FeNi2Te4 (space group C2/m) by DFT (LDA) => N(E) within ~0.2 eV of EF 0.827 states/eV per atom
Ca3Zn5O8 (space group P3m1) by PET-MAD-S 1.6 (machine-learned potential) => atomic volume 13.8 Å3/atom
Ti2SSeTe2 (space group P3m1) by r2SCAN+rVV10 => lattice parameter a 3.616 Å, c-axis length 12.85 Å, mass density 5.270 g/cm^3, ⟨dNN⟩ 2.574 Å, shortest bond length from S to its first coordination sphere 2.408 Å, longest S bond length in the first coordination shell 2.408 Å
Ir6Cd3Al2Ga (space group No. 65) by WC => N(E) within ~0.4 eV of EF 0.463 states/eV per atom
NaCa2SbO (space group No. 123) by DFT (LDA) => VRH shear modulus G 50.04 GPa, Young's modulus E in the Hill approximation 118.8 GPa, single-crystal elastic constant C11 131.5 GPa, single-crystal elastic constant C12 38.29 GPa, single-crystal elastic constant C13 27.13 GPa
SrAg6F8 (space group No. 148), uniaxial strain ∥ [1-100]: +1.5% by DFT-HSE06 => calculated E_gap 2.29 eV
BaAu2B2 (space group No. 139), lattice fixed to that of BaRh2B2 by DFT-PBEsol => ρ0λ along c 23.70 10⁻¹⁶ Ω m²
Mg3ZnO4 (space group No. 187) by r2SCAN-L => ΔHf -2.52 eV per atom
Heusler GdPd2In by BEEF-vdW (remark: without LO-TO splitting) => highest phonon wavenumber at q = 0 (without LO–TO splitting) 128 1/cm
PtNi2Ga (space group No. 123) by DFT-r2SCAN => lattice parameter a 3.661 Å, c-axis length 3.728 Å, mass density 12.70 g/cm^3, ⟨dNN⟩ 2.589 Å
ZrTiNb2N2 (space group No. 6) by HISS => calculated E_gap 0.00 eV
Fe2C (diiron carbide) (space group No. 140) by DFT-PBEsol => net magnetic moment μ 1.05 μ_B/atom; vs observed: Fe2C (ε): saturation moment per atom 1.15 μB
CuSnAsTe (space group R3m) by DFT (LDA) => ΔHf 0.03 eV per atom
TiMo2RuN4 (space group P-3m1) by r2SCAN-L => N(E) within ~0.2 eV of EF 0.692 states/eV per atom
Mg6TeS5 (space group No. 6) by DFT-r2SCAN => mean separation ⟨d⟩ between sulfur and its 4 closest neighbors 2.474 Å, mean separation ⟨d⟩ between tellurium and its 4 closest neighbors 2.704 Å
K2TiNbO6 (space group No. 225) by DFT-PBEsol => atomic volume 12.3 Å3/atom